DFT results

compound; symmetry; system; method; remark; result
bare TiN(100); -; reaction thiophene → C4H3S* + H* (by C-H scission, with the H going to the surface's N), 1.16 nm² cell; r²SCAN+rVV10; "this method missed its lab check on barriers; its electronic state is in doubt"; "activation barrier (from the adsorbed state) 1.68 eV; transition-state energy (relative to the separated reactants) 0.39 eV"
Si(111) with every top Si atom bearing a single H; -; etch step (*Si)Ge(OH)3 → *Si(OH) + Ge(OH)2(g) (Ge(OH)2 leaving), 1.15 nm² cell; transition-state theory on rev-vdW-DF2//r²SCAN+rVV10; r2SCAN+rVV10 missed its lab check on barriers; "log10 of the rate constant of crossing the barrier in s⁻¹ (25 °C) -2.9; log10 of the rate constant of crossing the barrier in s⁻¹ (250 °C) 3.6; log10 of the rate constant of crossing the barrier in s⁻¹ (600 °C) 7.1"
bare anatase TiO2(101); -; ordered monolayer of the amine C6H7N (R-NH2 → RNH2*, R = phenyl), 2.58 molecules per nm², 1 per cell; rev-vdW-DF2; not checked against measurements; "reaction energy per molecule (from the uncoated surface and the gas, negative if favourable) -1.38 eV; reaction energy per area (from the uncoated surface and the gas, negative if favourable) -3.6 eV/nm²"
α-AlF₃(01-12) at the hexacoordinated surface site; -; ligand transfer F* + AlCl(CH3)2 → Cl* + AlF(CH3)2, which hands Cl to a top Al atom (originally bonded to 6 F), 1.92 nm² cell; rev-vdW-DF2//r²SCAN+rVV10; not checked against measurements; "adsorption energy before reaction (negative if bound) -2.04 eV; reaction energy (from the separated reactants to the separated products) 0.10 eV; reaction energy (from the separated reactants to the adsorbed products, before desorption) -2.37 eV; desorption energy of the gaseous product 2.47 eV"
amorphous InGaZnO_x (In/Ga/Zn molar ratio 1/1/2); -; "O atom (bonded to 1 In, 1 Ga and 2 Zn; 3.81 Å from the defect) at an O vacancy holding one H (charge +1; as H on metal; the missing O was bonded to 1 In and 3 Zn; nearest metals Zn at 1.8 Å, In at 2.1 Å, Zn at 2.3 Å, Zn at 2.5 Å and Zn at 3.6 Å)"; HSE06 on r²SCAN geometries; "such values missed their lab check; a learned potential made the glass; the sign means little, as η is near 1"; quadrupole coupling C_Q of ¹⁷O 2.15 MHz
4H-SiC; P63mc; Zn on Si's site, 4H polytype, charge -1, spin 1/2, on the hexagonal site of Si, about Cs symmetry, nucleus: C with 3 Si at 1.85 to 1.86 Å and 1 Zn at 2.17 Å, with the most spin; r²SCAN on HSE06 geometries; -; net spin on the atom (in its Voronoi cell) 0.445 electrons
clean Ru(0001); -; "reaction [C4H9S]* + AlCl3 → Cl* + [C4H9S]AlCl2 at a full inhibitor layer of butanethiol (bound by BuSH → C4H9S* + ½ H2; 5.7 per nm²), 1.57 nm² cell"; r²SCAN+rVV10; "not checked against measurements; the top may be a constrained point on the way into the layer"; transition-state energy (relative to the separated reactants) 1.37 eV
aqueous-phase hydrolysis of the Si-O linkage by H₃O⁺ in the SiF₃-OSiF₃ cluster representing SiO₂; -; 3 further explicit waters, etchant at 1 mol/L, associative path; LC-ωPBE-D3(BJ)/SMD//B3LYP-D4; "this method missed its lab check; probably too high, as the hydronium must stay beside the bond"; "Gibbs energy barrier at 25 °C (largest rise from the reactants or any minimum reached first) 68.7 kJ/mol; log10 of the Eyring rate per bond in s⁻¹ (25 °C, 1 mol/L of etchant) 0.8"